Computed values

formula	symmetry	system	functional	remark	result
Nb2VNi	Ama2	+0.8% uniaxial strain along [010]	HSEsol+SOC	-	density of states within about 0.2 eV of the Fermi level 0.703 states/eV per atom
PdV4	#69	-	r2SCAN+SOC	-	density of states within about 0.2 eV of the Fermi level 1.192 states/eV per atom
InCa2	#63	-	hybrid DFT (HSE06)	doubtful	density of states within about 0.2 eV of the Fermi level 0.592 states/eV per atom
Sn5CuCo4	#123	-	DFT (r2SCAN)	-	density of states within about 0.2 eV of the Fermi level 0.498 states/eV per atom; spin polarisation near the Fermi level -13.29 %; largest spin moment on one atom 1.034 μB